formula; space group; functional; result
RuScY; P-62m; r²SCAN; "solar-weighted absorptance of an optically thick sample 41 %; T_lum (film thickness 10 nm) 16 %; hyperbolic window width 0.00 eV; avg. Im ε_inter for λ from 800 to 2500 nm 45"
ThLi2P2; P-3m1; r²SCAN; "⟨q_Bader⟩(Li) 0.87 e; ⟨q_Bader⟩(Th) 2.09 e; ⟨q_Bader⟩(P) -1.91 e"
AuRuSr2N; P4/mmm; r²SCAN; density of states at the Fermi level with spin-orbit coupling 0.33 per eV per atom
Ta4GaTe8; F-43m; r2SCAN+rVV10; "logarithmic derivative of the magnetic moment with respect to volume 5.70; bulk modulus B 69.0 GPa"
WCoYNaO6; P21; r2SCAN+U; "Néel temperature 7.3 K; T_MFA 11 K; paramagnetic Curie–Weiss temperature -12 K; magnon bandwidth 2.2 meV; speed of the fastest magnons 1.4 km/s; min. magnon speed 0.78 km/s"
Ni2ErSi2; I4/mmm; r²SCAN; incompressibility 151 GPa
PtPdRuNb; Pmmm; r²SCAN; "C44 161 GPa; C55 162 GPa; C66 161 GPa"
CaYRhGe2; C2/m; r²SCAN; volume 21 Å³ per atom
Al8PdRh2; P-1; r²SCAN; "interband ε2 at 0.5 eV 71; interband ε2 at 0.75 eV 42; interband ε2 at 1 eV 28; interband ε2 at 1.25 eV 25; interband ε2 at 1.5 eV 21; interband ε2 at 2 eV 15"
Sn4Sr4O11; Pm; r2SCAN shifted to the HSE06 gap; "refractive index extrapolated to infinite wavelength 2.26; high-frequency dielectric constant ε∞ 5.09; real part of the complex refractive index at 589 nm 2.43; optical birefringence (λ → ∞) 0.378; double refraction for 589 nm light 0.539; direct absorption onset at α = 1 μm⁻¹ 1.43 eV"
TiNb3O2Cl7; C2/c; HSE06; max. abs. magnetic moment per Ti atom (within atomic spheres) 0.71 Bohr magnetons
LaMgCu2; Pmmn; r²SCAN; "interband ε2 at 0.5 eV 60; interband ε2 at 0.75 eV 48; interband ε2 at 1 eV 31; interband ε2 at 1.25 eV 25; interband ε2 at 1.5 eV 21; interband ε2 at 2 eV 14"
Co12Fe5La2; R-3m; r²SCAN; "volume magnetization μ0M 1.49 T; spin polarization P at the Fermi energy -63 %"
MgCaSrSbAs; Cmc21; HSE06; theoretical energy gap 1.6 eV
Co2(OH)3Br; C2/m; r2SCAN+U; "C44 16.9 GPa; C55 23.4 GPa; C66 40.2 GPa; C15 0.9 GPa; C25 5.2 GPa; C35 -12.5 GPa"
LiV2O5B; P21/c; r2SCAN+U; "maximum sphere-projected spin moment 1.50 Bohr magnetons; energy of the lowest competing magnetic order relative to the lowest altermagnetic order -7.1 meV per magnetic atom"